Simulation summary

Formula  Symmetry  Case  Theory  Remark  Result
tetragonal CrFe2NZn  P4/mmm  -  DFT (PBEsol)  -  V/N 10.3 Å³ per atom
rhombohedral LiMgPt3Si  R3m  -  PET-OMAD-S (machine-learned potential)  -  C44 52.50 GPa; Poisson's ratio νH in the Hill approximation 0.302; longitudinal wave velocity of the polycrystalline aggregate 4.601 km s⁻¹; transverse elastic wave velocity in the polycrystal 2.452 km s⁻¹; θD^el 327.0 K
rhombohedral BiNbO6Sn2  R3  +4.5% uniaxial strain along [11-20], other dimensions held  rev-vdW-DF2  -  directional harmonic mean hole mass ⟨1/mh*⟩⁻¹ 0.725 mₑ; strain energy Es 13.58 meV/atom; uniaxial stress (tension positive) 5.627 GPa
HfTi7O16  P1  -2% uniaxial strain along [001]  GFN1-xTB (tight binding)  doubtful  CBM effective mass 3.14 mₑ
rhombohedral LaPPbSe  R3m  -  PBEsol+D3(BJ)  -  directional harmonic mean hole mass ⟨1/mh*⟩⁻¹ 0.290 mₑ
orthorhombic GePdS  Pca2_1  -  HSE06 hybrid DFT  -  lattice constant a 5.876 Å; unit-cell edge length b 5.941 Å; c 5.841 Å; density ρ 6.877 g/cm3; ⟨dNN⟩ 2.346 Å; d_min(Ge–first shell) 2.292 Å
Pb2GeO4  I4/mmm  -  r2SCAN meta-GGA  -  enthalpy of formation -1.44 eV per atom
monoclinic GaI4In2Li  P2/m  -  r2SCAN meta-GGA  -  enthalpy of formation -0.77 eV per atom
Cd4HgSTe4  R3m  -  r2SCAN meta-GGA  -  calculated band gap 0.31 eV
monoclinic MgRh2Ti2Zn  C2/m  -  DFT (PBEsol)  -  V/N 15.3 Å³ per atom
MnPd5As  P4/mmm  spins parallel  r2SCAN meta-GGA  -  DOS near EF (about ±0.4 eV) 0.319 states/eV per atom; spin polarization near the Fermi level 23.49 %; highest spin moment of any atom 4.217 Bohr magnetons
tetragonal Al12CoPt3  P4/mmm  -  PBEsol+DMFT  -  calculated band gap 0.00 eV